DFT results

[AM05] HfTaFe₂Ga₁₀ in I4/mmm (remark: doubtful: it includes the strain energy of another functional's geometry): formation energy referenced to the P4/mmm phases of TaFeGa₅ and HfFeGa₅ = -0.850 meV/atom